DFT results

(110) HfSnS4 surface (space group Imma, #74), 5.1 Å slab
functional: HSE06@PBE
computed Eg^dir: 2.215 eV

ScGa2Al3N6 (space group Cm, #8)
functional: PET-MAD-S 1.6 (machine-learned potential)
compression modulus: 187 GPa

SnSi7C8 (space group Cm), neutral C vacancy (site 8 of 8), 32-atom cell, from the pure elements
functional: TPSS
remark: doubtful: it includes the strain energy of another functional's geometry
ΔEf: 2.5 eV

ordered Cd0.5Zn0.5O (space group P3m1, #156), neutral Zn_Cd, 36-atom simulation cell
functional: LDA
computed largest Eg near the Fermi energy: 0.355 eV
computed gap between the highest occupied and lowest unoccupied levels: 0.000 eV

Ga4AlPAs4 (space group Imm2), (100) surface, 8.0 Å film
functional: HSE06@PBE
IP: 5.5 eV

Ga5Sb4Bi (space group R3m, #160)
functional: SevenNet-l3i5 (machine-learned potential)
formation energy from the elements: -0.1 eV per atom

KNaTaAsO6 (space group F-43m)
functional: MACE-MPA-0 (machine-learned potential)
volume per atom: 12 A^3/atom

ordered In0.5GaAl0.5O3 (space group R3, #146), neutral Ga_Al, 40-atom supercell, elemental reference states
functional: WC
remark: doubtful: it includes the strain energy of another functional's geometry
ΔEf: 3.0 eV

ordered Hf0.5Zr0.5O2 (space group P212121, #19)
functional: SevenNet-l3i5 (machine-learned potential)
mixing enthalpy with respect to Pbca HfO2 and Pbca ZrO2: 2.085 meV per atom

(10-10) L11 NiCu surface, 3.6 Å slab
functional: optB88-vdW
WF: 4.9 eV

SiGe (space group Imm2), (100) surface, 5.9 Å film, hydrogen-capped
functional: PBE
electron affinity (EA): 3.2 eV

ordered In0.75Ga0.25Sb (space group P-43m, #215), Hf_Ga, on 1 of 4 sublattice sites
functional: r2SCAN
maximum local spin moment: 0.432 Bohr magnetons

C54-titanium disilicide, Hf_Ti, on 1 of 12 sublattice sites
functional: optB88-vdW
average DOS within approximately ±0.4 eV of the Fermi level: 0.367 states/eV per atom

B-diniobium pentoxide (space group C2/c, #15), neutral v_Nb, 28-atom simulation cell
functional: PBE
total magnetic moment per cell: 4.999 Bohr magnetons

MoSSe (space group Cm, #8), freestanding sheet, 2 layers thick
functional: r²SCAN+D3(BJ)
remark: doubtful
electron affinity (EA): 4.2 eV

ordered Sn0.5Si0.5O2 (space group C2, #5)
functional: PBE
formation energy from the elements: -2.0 eV per atom